Calculated properties

HISS predicts that the (100) facet of MoTa in No. 12 (7.9 Å film) (remark: doubtful) has an average DOS within approximately ±0.2 eV of the Fermi level of 0.409 states/eV per atom. r2SCAN+D3(BJ)-ATM gives a neutral arsenic-site vacancy (site 2 of 3) in Al3InPAs3 in No. 156 (32-atom cell) (remark: doubtful: the moment doesn't fit the electron count, so bands are partly filled on this k-mesh) a net spin magnetisation per cell of 0.778 μ_B and a maximum local spin moment of 0.083 μ_B. DFT-LDA predicts that a mercury-for-gallium substitution (site 2 of 6) in a sheet of Ga6Te5Se (1 in 18) (remark: doubtful) has a work function of 5.14 eV. HSE gives Al2Ga3AsP3Sb in No. 5 an atomic volume of 22.5 A^3/atom.